Relaxed structures from a DFT study of C on O's site next to Ca on Al's site in Al2O3 (R-3c)

They can include metastable forms and reference structures, such as a clean host or a free molecule. Learned potentials proposed many of the starting structures, and made any amorphous part.

A periodic cell (Al151CCaO227, charge -2, net moment 1 μB), relaxed in r2SCAN:
380
Lattice="4.7594 8.2436 12.996 -4.7594 8.2436 -12.996 -11.8986 6.8697 8.664" pbc="T T T"
Al -4.753 8.254 -11.078
Al -7.132 9.622 -10.589
O -4.031 6.986 -9.746
O -4.026 9.509 -9.741
Al -9.514 10.992 -8.903
Al -4.757 8.249 -8.427
O -3.128 5.614 -7.598
O -3.114 8.143 -7.578
O -5.487 9.731 -7.577
O -8.056 10.992 -7.576
O -3.301 10.994 -7.575
O -10.24 12.246 -7.579
Al -7.137 9.621 -6.738
Al -2.408 6.894 -6.255
Al -9.519 10.991 -6.256
Al -4.76 10.993 -6.255
O -4.059 6.773 -5.424
O -6.415 8.362 -5.415
O -8.599 9.621 -5.413
O -3.844 9.623 -5.413
O -6.412 10.883 -5.413
O -8.788 12.472 -5.412
O -4.034 12.475 -5.41
O -10.969 13.735 -5.41
Al -2.388 4.136 -4.577
Al -4.767 8.25 -4.574
Al -11.899 12.368 -4.572
Al -7.142 12.365 -4.569
Al -2.383 12.365 -4.571
Al -4.771 5.5 -4.094
Al -7.144 9.621 -4.09
Al -2.38 9.619 -4.09
Al -14.28 13.749 -4.093
Al -9.522 13.74 -4.089
Al -4.762 13.737 -4.088
O -5.498 6.986 -3.26
O -8.065 8.248 -3.254
O -3.312 8.249 -3.25
O -5.493 9.513 -3.253
O -3.151 5.398 -3.233
O -10.25 9.509 -3.248
O -7.87 11.103 -3.247
O -3.112 11.103 -3.248
O -10.439 12.365 -3.246
O -5.683 12.362 -3.248
O -12.624 13.628 -3.248
O -7.87 13.624 -3.249
O -3.115 13.624 -3.246
O -14.997 15.218 -3.231
O -10.245 15.22 -3.243
Al -7.143 6.872 -2.419
Al -2.389 6.872 -2.408
Al -9.522 10.992 -2.4
Al -4.761 10.991 -2.406
Al -11.898 15.114 -2.405
Al -7.145 15.113 -2.413
Al -2.393 4.132 -1.924
Al -4.76 8.244 -1.93
Al -11.899 12.368 -1.921
Al -7.14 12.365 -1.919
Al -2.38 12.366 -1.923
Al -14.271 16.489 -1.934
O -1.484 2.75 -1.08
O -4.039 4.009 -1.08
O -1.668 5.623 -1.07
O -3.846 6.877 -1.08
O -6.403 8.128 -1.111
O -1.662 8.143 -1.08
O -8.794 9.73 -1.09
O -4.032 9.731 -1.086
O -10.977 10.995 -1.083
O -6.221 10.988 -1.081
O -1.462 10.995 -1.08
O -13.558 12.261 -1.097
O -8.79 12.253 -1.082
O -4.032 12.254 -1.084
O -11.164 13.848 -1.075
O -1.654 13.844 -1.077
O -6.402 13.855 -1.097
O -13.353 15.114 -1.076
O -8.596 15.122 -1.098
O -3.84 15.11 -1.086
O -11.166 16.375 -1.075
Al -7.145 9.598 -0.251
Al -4.755 5.494 -0.242
Al -2.383 9.621 -0.24
Al -14.278 13.741 -0.243
Al -9.505 13.744 -0.237
Al -4.759 13.742 -0.242
Al 0.008 2.769 0.24
Al -7.128 6.845 0.219
Al -2.381 6.871 0.241
Al -4.762 10.993 0.242
Al -0.001 10.993 0.24
Al -11.898 15.112 0.245
Al -7.128 15.129 0.229
Al -2.375 15.118 0.238
Al -9.519 10.993 0.257
O -7.844 8.317 0.997
O -12.664 10.88 1.03
O -8.043 13.77 1.028
O -0.931 1.386 1.101
O -3.113 2.639 1.09
O -5.485 4.226 1.082
O -0.744 4.239 1.121
O -3.301 5.492 1.084
O -5.479 6.746 1.073
O -0.743 6.765 1.101
O -3.104 8.356 1.083
O -10.439 9.623 1.097
O -5.665 9.604 1.073
O -0.921 9.62 1.086
O -7.865 10.882 1.095
O -3.107 10.881 1.08
O -10.244 12.474 1.11
O -5.476 12.486 1.075
O -0.727 12.478 1.082
O -12.832 13.745 1.078
O -3.29 13.743 1.084
O -10.244 15.014 1.082
O -5.473 15.015 1.069
O -0.727 15.005 1.086
O -12.627 16.6 1.086
O -7.863 16.609 1.078
O -3.107 16.601 1.083
O -10.44 17.863 1.083
Al -2.381 4.121 1.932
Al -9.487 8.197 1.907
Al -4.741 8.225 1.927
Al 0.001 8.244 1.928
Al -11.951 12.356 1.934
Al -7.12 12.41 1.927
Al -2.372 12.363 1.925
Al -14.277 16.495 1.927
Al -9.514 16.502 1.928
Al -4.754 16.494 1.923
Al -4.753 5.49 2.406
Al -0.001 5.492 2.417
Al -11.936 9.589 2.413
Al -7.083 9.583 2.381
Al -2.377 9.618 2.41
Al 0.004 13.746 2.405
Al -9.515 13.782 2.406
Al -4.721 13.755 2.409
Al -11.901 17.859 2.411
Al -7.136 17.864 2.408
O -8.627 9.211 3.143
O -6.398 5.367 3.245
O -4.004 6.967 3.241
O -10.994 8.188 3.176
O -6.162 8.207 3.231
O -11.463 11.127 3.203
O -6.397 11.102 3.235
O -1.644 11.102 3.245
O -3.817 12.362 3.243
O 0.916 12.365 3.246
O -8.423 12.62 3.203
O -11.174 13.638 3.248
O -1.643 13.631 3.249
O -13.556 15.243 3.248
O -4.004 15.244 3.245
O -8.783 15.274 3.243
O -6.206 16.499 3.247
O -13.554 17.756 3.249
O -8.789 17.764 3.245
O -1.652 2.858 3.264
O -3.833 4.12 3.253
O 0.923 4.123 3.264
O -1.648 5.384 3.267
O -8.785 6.852 3.262
O 0.724 6.984 3.26
O -1.457 8.246 3.255
O -4.018 9.506 3.25
O 0.727 9.509 3.252
O -13.451 12.428 3.261
O -6.306 13.683 3.267
O -10.981 16.493 3.251
O -1.452 16.492 3.252
O -4.023 17.757 3.251
O -11.174 19.337 3.253
Ca -9.485 10.948 3.918
Al 0.004 2.748 4.092
Al -7.127 6.854 4.083
Al -2.375 6.867 4.095
Al -4.763 10.991 4.094
Al -0.003 10.99 4.092
Al -11.899 15.109 4.097
Al -7.128 15.12 4.087
Al -2.368 15.118 4.092
Al -9.521 19.231 4.094
Al -2.374 4.121 4.578
Al -9.48 8.18 4.568
Al -4.758 8.239 4.578
Al -0.003 8.243 4.575
Al -11.909 12.358 4.601
Al -7.112 12.409 4.592
Al -2.383 12.366 4.573
Al -9.514 16.491 4.576
Al -4.75 16.492 4.574
Al -11.9 20.608 4.575
O -0.727 4.01 5.423
O -7.85 5.575 5.43
O -3.099 5.6 5.425
O 1.648 5.605 5.419
O -10.461 6.785 5.399
O -5.643 6.841 5.408
O -0.92 6.869 5.421
O -7.787 8.075 5.413
O -3.104 8.126 5.416
O 1.643 8.129 5.414
O -5.475 9.726 5.42
O -0.735 9.727 5.414
O -12.9 11.019 5.433
O -3.289 10.99 5.415
O 1.443 10.989 5.411
O -5.441 12.273 5.409
O -0.735 12.255 5.413
O -12.65 13.874 5.42
O -7.852 13.902 5.431
O -3.1 13.86 5.413
O -10.445 15.142 5.427
O -5.663 15.136 5.43
O -0.922 15.12 5.413
O -12.636 16.388 5.418
O -7.86 16.398 5.413
O -3.102 16.384 5.418
O -10.246 17.971 5.418
O -5.481 17.975 5.418
O -12.824 19.232 5.416
O -8.056 19.23 5.419
O -10.245 20.479 5.415
O -7.894 11.112 5.541
O -10.339 12.37 5.518
C -10.225 9.597 5.55
Al -11.953 9.61 6.242
Al -4.752 5.488 6.259
Al 0 5.495 6.26
Al -7.17 9.637 6.253
Al -2.384 9.616 6.256
Al -4.751 13.748 6.257
Al -0.005 13.741 6.253
Al -9.524 13.759 6.275
Al -11.898 17.862 6.256
Al -7.135 17.864 6.258
Al -7.126 6.874 6.733
Al -2.381 6.867 6.742
Al 2.377 6.865 6.741
Al -9.563 11.007 6.697
Al -4.765 10.993 6.741
Al -0.006 10.992 6.74
Al -11.905 15.117 6.746
Al -7.139 15.119 6.739
Al -2.38 15.118 6.738
Al -9.518 19.232 6.741
O -1.459 5.493 7.585
O -8.789 6.756 7.579
O -4.023 6.753 7.589
O 0.723 6.752 7.582
O -6.389 8.344 7.589
O -1.654 8.351 7.58
O -8.548 9.628 7.641
O -3.83 9.616 7.582
O 0.897 9.605 7.576
O -6.36 10.879 7.64
O -1.652 10.88 7.583
O -8.806 12.503 7.615
O -4.024 12.482 7.582
O 0.713 12.481 7.577
O -6.213 13.743 7.585
O -1.467 13.741 7.578
O -10.996 13.791 7.641
O -8.787 15.024 7.589
O -4.026 15.008 7.584
O -11.176 16.609 7.586
O -6.409 16.605 7.585
O -8.597 17.865 7.587
O -11.172 19.125 7.58
O -6.408 19.126 7.583
O -8.79 20.713 7.586
O -10.977 21.971 7.588
O -11.211 8.308 7.667
O -11.205 10.915 7.688
Al -4.759 8.243 8.42
Al -0.011 8.236 8.423
Al -9.521 8.263 8.399
Al -11.905 12.386 8.44
Al -7.15 12.358 8.411
Al -2.384 12.366 8.42
Al -9.522 16.491 8.425
Al -4.761 16.489 8.424
Al -11.897 20.61 8.421
Al -7.134 9.618 8.907
Al -2.385 9.619 8.903
Al 2.356 9.61 8.905
Al -9.522 13.74 8.915
Al -4.766 13.737 8.905
Al -7.14 17.862 8.907
O -0.739 6.976 9.743
O -3.3 8.244 9.743
O 1.434 8.233 9.746
O -0.74 9.504 9.749
O -3.113 11.102 9.746
O 1.621 11.099 9.741
O -0.932 12.365 9.744
O -3.11 13.629 9.743
O -5.491 15.229 9.746
O -10.251 17.755 9.743
O -7.866 19.347 9.746
O -10.441 20.609 9.747
O -8.052 8.238 9.764
O -10.242 9.505 9.771
O -5.483 9.499 9.763
O -7.861 11.111 9.768
O -10.444 12.387 9.79
O -5.678 12.375 9.76
O -7.867 13.637 9.756
O -10.245 15.236 9.763
O -8.059 16.492 9.751
Al 2.379 6.871 10.587
Al -9.518 10.995 10.587
Al -4.765 10.993 10.587
Al -0.008 10.99 10.585
Al -7.142 15.114 10.591
Al -9.518 19.236 10.583
Al -4.762 8.247 11.069
Al -0.001 8.242 11.07
Al -7.141 12.368 11.067
Al -2.383 12.365 11.066
Al -9.521 16.487 11.071
Al -4.764 16.486 11.073
O -1.651 8.137 11.909
O 3.101 8.12 11.92
O -8.788 9.729 11.923
O -4.028 9.729 11.915
O 0.725 9.726 11.915
O -6.216 10.992 11.917
O -1.461 10.992 11.909
O -8.788 12.256 11.925
O -4.03 12.25 11.91
O -1.645 13.845 11.904
O -6.412 13.851 11.913
O -8.599 15.114 11.916
O -3.838 15.099 11.887
O -6.412 16.381 11.917
O -8.799 17.972 11.896
Al -4.759 13.737 12.749
Al -7.139 9.618 12.755
Al -2.379 9.623 12.754
Al 2.385 9.617 12.754
Al -9.52 13.74 12.756
Al -7.151 17.873 12.76
Al -9.517 10.992 13.237
Al -4.758 10.989 13.234
Al 0.005 10.99 13.235
Al -7.139 15.114 13.24
Al -9.538 19.237 13.225
O -0.918 9.621 14.077
O -7.869 10.878 14.082
O -3.104 10.88 14.074
O -5.492 12.462 14.079
O -8.065 13.737 14.077
O -3.294 13.716 14.058
O -5.479 14.977 14.055
O -7.889 16.597 14.064
Al -7.147 12.362 14.923
Al -2.375 12.362 14.919
Al -9.534 16.481 14.922
Al -4.768 13.696 15.404
O -1.642 11.096 16.246
O -3.831 12.335 16.239
O -8.608 12.355 16.241
O -6.428 13.603 16.235
O -8.806 15.212 16.239
O -8.837 17.728 16.24
Al -7.141 15.116 17.088
Al -2.377 12.356 17.571
O -7.886 13.821 18.411
O -7.939 16.318 18.426
Al -4.754 13.725 19.249
Al -7.132 15.115 19.732
